{"formula": "trigonal hafnium(IV) sulfide (HfS2)", "sg": "P-3m1", "case": "1T polytype, shearing of (0001) planes in the [-1100] direction, other stresses allowed to relax", "xc": "r²SCAN+rVV10", "remark": "the indices depend on the axes' setting, which may be turned 180° about c from the usual one", "true shear stress (at 1.4% shear strain) [GPa]": 0.15, "true shear stress (at 3.5% shear strain) [GPa]": 0.38, "true shear stress (at 7% shear strain) [GPa]": 0.72, "true shear stress (at 10.5% shear strain) [GPa]": 0.90, "true shear stress (at 12.2% shear strain) [GPa]": 0.91, "true shear stress (at 14% shear strain) [GPa]": 0.90}
{"formula": "cubic trimolybdenum silicide (Mo3Si)", "sg": "Pm-3n", "case": "Cr3Si-type crystal, [010] shear loading on (001), cell otherwise free to relax", "xc": "PBEsol", "true shear stress (at 1.4% shear strain) [GPa]": 1.63, "true shear stress (at 3.5% shear strain) [GPa]": 4.07, "true shear stress (at 7% shear strain) [GPa]": 8.13, "true shear stress (at 10.5% shear strain) [GPa]": 12.0, "true shear stress (at 14% shear strain) [GPa]": 15.5, "true shear stress (at 17.5% shear strain) [GPa]": 18.3}
{"formula": "trigonal trisilicon tetranitride (Si3N4)", "sg": "P31c", "case": "α-Si3N4-type, shear system (11-20)[0001], remaining stresses relaxed to zero", "xc": "r²SCAN", "remark": "the indices depend on the axes' setting, which may be turned 180° about c from the usual one", "true shear stress (at 21% shear strain) [GPa]": 26.9, "true shear stress (at 24.5% shear strain) [GPa]": 30.3, "true shear stress (at 28% shear strain) [GPa]": 32.5, "true shear stress (at 29.8% shear strain) [GPa]": 32.5, "true shear stress (at 30.6% shear strain) [GPa]": 26.8, "true shear stress (at 31.5% shear strain) [GPa]": 26.2}
{"formula": "cubic vanadium(III) nitride (VN)", "sg": "Fm-3m", "case": "sheared along [1-10] on (110), cell otherwise free to relax", "xc": "PBEsol", "remark": "in r2SCAN the structure is unstable, or nearly so, even before it's strained", "true shear stress (at 21% shear strain) [GPa]": 30.9, "true shear stress (at 24.5% shear strain) [GPa]": 30.0}